Calculated properties

Ba3InSb2O9 in P-3m1 was studied in r²SCAN, where its near-Fermi-level density of states (DOS, window half-width ≈ 0.4 eV) equals 0.053 states/eV per atom.

The neutral gold vacancy (VAu) (next to 2 Ag and 6 In) in Au2AgIn2 in Pmmn (30-atom host supercell) was studied in HSE06, where its near-Fermi-level density of states (DOS, window half-width ≈ 0.4 eV) equals 0.302 states/eV per atom.

Within vdW-DF2, WTiMo2S8 in Imm2 is found to have a near-Fermi-level density of states (DOS, window half-width ≈ 0.4 eV) of 0.289 states/eV per atom.

Pt4In7Fe in Amm2 (middle one of the dopant pairs) was studied in HSE06, where its near-Fermi-level density of states (DOS, window half-width ≈ 0.4 eV) equals 0.354 states/eV per atom, its spin polarization near the Fermi level equals -13.79 %, its net spin magnetization integrated over the cell equals 7.221 Bohr magnetons and its max. atomic spin moment m_s equals 3.646 Bohr magnetons.

Within HSE06, HfZr4Ag in P4/mmm is found to have a near-Fermi-level density of states (DOS, window half-width ≈ 0.4 eV) of 0.870 states/eV per atom.

A neutral Ga vacancy (12-fold site) in LaCu4Ga6 in P-6m2 (33-atom cell) was studied in optB88-vdW, where its near-Fermi-level density of states (DOS, window half-width ≈ 0.4 eV) equals 0.309 states/eV per atom.

Within HSE06, neutral bismuth on the magnesium site (BiMg) (site 5 of 5) in Mg12In3Bi in P4/mmm (32-atom host supercell) (remark: doubtful) is found to have a near-Fermi-level density of states (DOS, window half-width ≈ 0.4 eV) of 0.330 states/eV per atom.

Within HISS, La6Pd6Ag6Al11Ga in Cmm2 is found to have a near-Fermi-level density of states (DOS, window half-width ≈ 0.4 eV) of 0.509 states/eV per atom.

Cu substituting for Ag in Ca3Pd2Ag in P4/mmm (1 in 4) was studied in LDA, where its near-Fermi-level density of states (DOS, window half-width ≈ 0.4 eV) equals 0.404 states/eV per atom.

Within PBEsol, MgAg2TeSe4 in Imma is found to have a near-Fermi-level density of states (DOS, window half-width ≈ 0.4 eV) of 0.352 states/eV per atom, a Hill shear modulus of 24.47 GPa, a polycrystalline Young's modulus (Hill) of 65.96 GPa, a Poisson's ratio (Hill) of 0.347, a polycrystalline longitudinal elastic wave velocity v_l of 3.990 km/s and a polycrystalline shear wave velocity of 1.929 km/s.

Within PBEsol, Rb substituting for Cs in CsAgCl3 in I4/mmm (1 in 6) is found to have a near-Fermi-level density of states (DOS, window half-width ≈ 0.4 eV) of 0.214 states/eV per atom.

The neutral ruthenium vacancy (VRu) in Sr2TiRuO6 in Fm-3m (40-atom host supercell) was studied in HSE06, where its near-Fermi-level density of states (DOS, window half-width ≈ 0.4 eV) equals 0.077 states/eV per atom, its spin polarization near the Fermi level equals 98.98 %, its net spin magnetization integrated over the cell equals 8 Bohr magnetons and its max. atomic spin moment m_s equals 1.785 Bohr magnetons.

Within r²SCAN, RhSn2 in I4/mcm is found to have a near-Fermi-level density of states (DOS, window half-width ≈ 0.4 eV) of 0.370 states/eV per atom.

Within HISS, Sc4RhZnGa2 in R-3m is found to have a near-Fermi-level density of states (DOS, window half-width ≈ 0.4 eV) of 0.355 states/eV per atom.

A tungsten dopant on a scandium site (WSc) in YSc2InN in P2/m (1 of 12 replaced) was studied in SOGGA, where its near-Fermi-level density of states (DOS, window half-width ≈ 0.4 eV) equals 0.516 states/eV per atom.

Nb3Ru5B2 in P4/mbm was studied in HSE06, where its near-Fermi-level density of states (DOS, window half-width ≈ 0.4 eV) equals 0.145 states/eV per atom.

Within HLE17, Sn substituting for In (site 1 of 4) in In8P7As in Pmmm (1 in 16) is found to have a near-Fermi-level density of states (DOS, window half-width ≈ 0.4 eV) of 0.463 states/eV per atom.

InGa3Sb4 in Pm-3m was studied in r²SCAN, where its near-Fermi-level density of states (DOS, window half-width ≈ 0.4 eV) equals 0.533 states/eV per atom.

A neutral Ir-on-Cu antisite in IrCuAl2 in Fm-3m (32-atom cell) was studied in r²SCAN+rVV10+SOC, where its near-Fermi-level density of states (DOS, window half-width ≈ 0.4 eV) equals 0.314 states/eV per atom.

Within WC, Au8CuGe2 in C2/m is found to have a near-Fermi-level density of states (DOS, window half-width ≈ 0.4 eV) of 0.298 states/eV per atom.

Neutral zirconium on the aluminum site (ZrAl) (site 2 of 3) in Zr2NiAl8 in P4/mmm (44-atom host supercell) was studied in r²SCAN, where its near-Fermi-level density of states (DOS, window half-width ≈ 0.4 eV) equals 0.350 states/eV per atom.

Within r²SCAN, a neutral nitrogen interstitial (N_i) in ScTiP in P4/nmm (48-atom host supercell) is found to have a near-Fermi-level density of states (DOS, window half-width ≈ 0.4 eV) of 0.710 states/eV per atom.

Within LAK, Y4Se3S in Pm-3m (remark: doubtful: the average over energy may be far from the value at the Fermi level itself, and can even change the other way) is found to have a near-Fermi-level density of states (DOS, window half-width ≈ 0.4 eV) of 0.486 states/eV per atom.

Within r²SCAN, a neutral Zr vacancy (next to 3 Pd, 12 Zn and 1 Zr) in Zr3PdZn8 in Cm (36-atom cell) is found to have a near-Fermi-level density of states (DOS, window half-width ≈ 0.4 eV) of 0.574 states/eV per atom.

Within TM, Si substituting for Fe (next to 8 Fe) in D03 Fe3Ga in Fm-3m (4.17% Si) is found to have a near-Fermi-level density of states (DOS, window half-width ≈ 0.4 eV) of 0.923 states/eV per atom, a spin polarization near the Fermi level of -36.53 %, a net spin magnetization integrated over the cell of 44.75 Bohr magnetons and a max. atomic spin moment m_s of 2.424 Bohr magnetons.

MnIn2SnO6 in R-3 was studied in vdW-DF2 (remark: not the ground state), where its near-Fermi-level density of states (DOS, window half-width ≈ 0.4 eV) equals 0.163 states/eV per atom, its spin polarization near the Fermi level equals 94.16 % and its max. atomic spin moment m_s equals 4.429 Bohr magnetons.

Within HSE12s, a gold dopant on a ruthenium site (AuRu) (site 2 of 3) in La2Ru5Si4 in Fmmm (doped with 20% gold) is found to have a near-Fermi-level density of states (DOS, window half-width ≈ 0.4 eV) of 0.361 states/eV per atom.

Within optB88-vdW, a substitutional titanium dopant (TiPd) in face-centered cubic Pd (1 of 27 replaced) is found to have a near-Fermi-level density of states (DOS, window half-width ≈ 0.4 eV) of 1.509 states/eV per atom.

Within LDA, a platinum dopant on a nickel site (PtNi) (4-fold site) in Ca2Ni3ZnSi4 in C222 (1 of 9 replaced) is found to have a near-Fermi-level density of states (DOS, window half-width ≈ 0.4 eV) of 0.430 states/eV per atom.

full-Heusler ScNi2In was studied in LDA, where its near-Fermi-level density of states (DOS, window half-width ≈ 0.4 eV) equals 0.632 states/eV per atom.

A15 V3Ge was studied in PBEsol, where its near-Fermi-level density of states (DOS, window half-width ≈ 0.4 eV) equals 1.277 states/eV per atom.

Within HSE06, Ag substituting for Rh in Sc3Rh2In3 in P-62m (1 in 6) is found to have a near-Fermi-level density of states (DOS, window half-width ≈ 0.4 eV) of 0.457 states/eV per atom.